crystal, symmetry, system, theory, remark, result
amorphous In-Zn-O with In:Zn = 1:1, -, "O vacancy holding two H (charge +1; as two H on metals; the missing O was bonded to 2 In and 1 Zn; nearest metals Zn at 1.8 Å, In at 2.1 Å, In at 2.2 Å, In at 3.2 Å and In at 3.4 Å)", LAK on r2SCAN geometries, not checked against measurements; a learned potential made the glass; the structure isn't a minimum in HSE06; this form is never the stable one in HSE06, "overall ESR hyperfine broadening from In, Ga and H nuclei (standard deviation σ) 14.1 mT; root-mean-square width of the entire electron spin resonance spectrum arising from indium, gallium and hydrogen hyperfine interactions (neglecting the nucleus that broadens it most) 10.8 mT; spin participation ratio (as a fraction of a cell of about 160 atoms) 0.093"
the gas-phase dissociative ionization e⁻ + SnMe3(OMe) → SnMe2(OMe) + CH3⁺ + 2 e⁻, -, -, r2SCAN-D4//ωB97X-D3(BJ), not checked against measurements, "E_th (thermochemical, 0 K) 12.76 eV"
"atomic Cl adsorbed on fluorinated monoclinic ZrO2(001), with 7.5 bridging F per nm²", -, coverage 0.93 per nm², r2SCAN+rVV10, -, d_min(Cl_ads-Zr_surf) 2.58 Å
gas-phase reaction GeCl3(StBu) → GeCl3 + StBu, -, -, PBE0-D3(BJ), -, "R(Ge-S_LG) in the reactant, LG = leaving group 2.174 Å; Σ(Wiberg-Mayer bond orders) to the leaving ligand 1.00; relaxed force constant of the cleaved bond, before cleavage 236 N/m; Σq_Bader over the atoms of the leaving ligand, reactant state -0.24 e; electronic dissociation energy to frozen fragments 306 kJ/mol"
amorphous InGaZnO4, -, "reaction Ga-O + HF → Ga-F + H-O of one molecule with one Ga-O bond, at one 1.89 Å bond picked for a low product, with the attacked Ga bonded to 5 O, and the leaving O to 2 Ga and 1 Zn at angles of 96° and 149° to the bond", r2SCAN+rVV10, this method missed its lab check on reaction energies; a learned potential made the glass; other bonds change too; the search is unsure in glasses with a metal; the molecule falls apart with no barrier; the attacked bond doesn't fully break, reaction Gibbs energy at 25 °C and 1 bar partial pressure of each gas -0.98 eV; reaction Gibbs energy at 400 °C and 1 bar partial pressure of each gas -0.38 eV; reaction Gibbs energy at 900 °C and 1 bar partial pressure of each gas 0.39 eV
(CH3)3CN(ads) on Mo3Si(110) with Si termination, -, -, rev-vdW-DF2, -, "total net Bader charge summed over the adsorbate atoms -1.17 e; work-function difference between the surface with and without the adsorbate, one adsorbate per 1.35 nm² -0.42 eV; highest harmonic vibrational frequency of the adsorbate 3015 1/cm"
"free-standing HfO2 slab (parent phase: monoclinic P21/c, orientation: (110), cation layers: 8)", -, with 5 H2O taken up on each face per 38 Å² cell, one-shot HSE06 on r2SCAN+rVV10 orbitals and geometries, this method missed its lab check; some molecules are loosely bound and turn easily; sensitive to the arrangement of H; the k-mesh can miss a band edge, ionization energy (IE) from the bulk VBM to the mean vacuum level of the two faces 7.43 eV
rutile TiO2 with 2 Al for Ti and 1 O vacancy in 8 formula units, -, "lowest arrangement found, (110) film at +1% biaxial strain, space group Cm, the ideal rutile cell's axes a ≤ b", PBEsol on r2SCAN+rVV10 geometries, not checked against measurements, mean Born dynamical charge of aluminum in the a direction 3.46 e; mean Born charge of aluminum in the b direction 3.46 e; mean cc component of the Born effective charge tensor of Al 3.53 e; mean Born dynamical charge of titanium in the a direction 5.24 e; mean Born charge of titanium in the b direction 5.24 e; mean cc component of the Born effective charge tensor of Ti 6.39 e
bare Ru(0001) slab, -, "reaction [C6H13S]* + RuO4 → [C6H13S]ORuO3* at a full inhibitor layer of hexanethiol (bound by HexSH → C6H13S* + ½ H2; 5.7 per nm²), 1.57 nm² cell, gas at 10 Pa", transition-state theory on r2SCAN+rVV10, "not checked against measurements; each molecule is taken to wait as the bound ion; from a constrained structure, not a true saddle; the adsorbed precursor is ionized, so this holds only at about one per cell; the top may be a constrained point on the way into the layer; with estimated vibrations", "log10 of the site-normalized net reaction rate in s⁻¹ at 150 °C, with competing channels neglected 3.8; log10 of the site-normalized net reaction rate in s⁻¹ at 250 °C, with competing channels neglected 3.9; log10 of the site-normalized net reaction rate in s⁻¹ at 350 °C, with competing channels neglected 3.1"
amorphous In-Ga-Zn-O (In:Ga:Zn = 2:3:1), -, "O atom (bonded to 1 In, 1 Ga and 1 Zn at 1.89 to 2.08 Å), defect-free, quenched sample 1", LAK on r2SCAN geometries, such values missed their lab check; a learned potential made the glass, ¹⁷O quadrupole coupling C_Q (eQV_zz/h) 4.93 MHz
"Ga-doped SiGe (F-43m, 7.3×10²⁰ cm⁻³, 3.12% of Si sites substituted)", -, "ordered alloy, periodic array of neutral dopants, at the undoped r2SCAN lattice, no spin-orbit coupling", TASK on r2SCAN geometries, not checked against measurements, conduction valley offset ΔE_L from the band edge (undoped host) 0.541 eV; L-valley energy shift with respect to the CB edge due to doping 0.006 eV
LaAuAl, Pnma, "r2SCAN structure, axes b < c < a", DFT-HSE06, -, "product of bulk resistivity and electron mean free path for current along a, with constant mean free path 17.4 ×10⁻¹⁶ Ω m²; ρλ along the b axis at constant λ 16.4 ×10⁻¹⁶ Ω m²; ρ₀λ product along c (constant mean free path approximation) 22.9 ×10⁻¹⁶ Ω m²; resistivity-mean free path product ρλ in the constant-λ approximation (from the orientationally averaged conductivity) 18.5 ×10⁻¹⁶ Ω m²"
the aqueous equilibrium [Sr(OH)(H2O)7]⁺ ⇌ [Sr(OH)2(H2O)6] + H⁺, -, -, r2SCAN-D4/SMD//B3LYP-D4 with 12 explicit outer waters, the same calculation in ωB97M-V/SMD missed its lab check; the method's mean absolute error on like measurements is 2.6 log units, pKa value at 25 °C 10.6
gas-phase ligand-exchange reaction ZrCl4 + SiH3N(CH3)2 → Zr(N(CH3)2)Cl3 + SiH3Cl, -, -, PW6B95-D3(BJ)//ωB97X-D3(BJ), not checked against measurements, enthalpy of reaction at 298 K 17.0 kJ/mol
a perfect crystal of CsCl-type NiAl, -, "pulled normal to (111) at 0 K with the lateral lattice held and no shear, in its smallest cell, which allows no slip", DFT-r2SCAN, not checked against measurements, highest normal stress reached in ideal tensile deformation 29.9 GPa
MnP-type rhodium monoarsenide, -, "r2SCAN structure, axes b < a < c", DFT-PBEsol, -, average Fermi velocity 3.86 ×10⁵ m/s